DFT results

When an F atom (bonded to C; F-C 1.43 Å; one of 2 alike) of intact adsorbed hexafluorobutadiene on clean monoclinic HfO$_2$(001) slab (areal coverage of 0.95 per square nanometer) is calculated with r²SCAN on r²SCAN+rVV10 geometries (remark: the surface is metastable, as it has a lower form; at best metastable, as a reacted form is lower; a bond of the surface opens), the Bader charge of F (ground state) is -0.64 e, the Bader charge of F (with the core hole, counting its charge) is 0.04 e, the adsorbate's gain of Bader electrons with the core hole (which overstates the charge transfer) is 0.17 and the range of the initial-state F 1s shifts over the like atoms (highest less lowest) is 0.88 eV.